cubic Ba2AlTaO6 (No. 225) by r2SCAN meta-GGA => bulk elastic modulus 178 GPa
MgHgZnSSe2 (Cc) by DFT (PBEsol) => bulk elastic modulus 57 GPa
YLuB2 (P-1) by PET-OMAD-S (machine-learned potential) => bulk elastic modulus 82 GPa
MgHg2ZnTe2S2 (Fmm2) by BEEF-vdW => bulk elastic modulus 40 GPa
Fr2CuAgS3O (Cm) by DFT (PBEsol) => bulk elastic modulus 17 GPa
hexagonal Sc3ZnAl3Ge2 (No. 189) by DFT (PBEsol) => bulk elastic modulus 95 GPa
triclinic In5SnBi2SbTe (No. 1) by DFT (PBEsol) => bulk elastic modulus 37 GPa
orthorhombic InVO4 by DFT (PBEsol) => bulk elastic modulus 82 GPa; vs experiment: bulk modulus = 69 GPa (CrVO4-type)
orthorhombic Ga5P4As (No. 44) by PET-OMat-S+D3(BJ) (machine-learned potential) => bulk elastic modulus 78 GPa
tetragonal LaW2Si2C (No. 123) by PET-OMAD-S (machine-learned potential) => bulk elastic modulus 171 GPa
tetragonal SnSi2 (No. 119) by PET-OMAD-S (machine-learned potential) => bulk elastic modulus 66 GPa
MgBiSbF12 (P1) by PET-MAD-S 1.6+D3(BJ) (machine-learned potential) => bulk elastic modulus 25 GPa
orthorhombic Hf2TaIrO8 (No. 35) by DFT (PBEsol) => bulk elastic modulus 247 GPa
tetragonal Li2MgZnSb2 (No. 115) by DFT (PBEsol) => bulk elastic modulus 43 GPa
Ba2TeSe2S (P1) by MACE-MPA-0 (machine-learned potential) => bulk elastic modulus 26 GPa
monoclinic CaWO4 (No. 13) by DFT (PBEsol) => bulk elastic modulus 87 GPa; vs experiment: CaWO4 (scheelite, I41/a): bulk modulus = 76.5 GPa (single crystal, 298 K, adiabatic)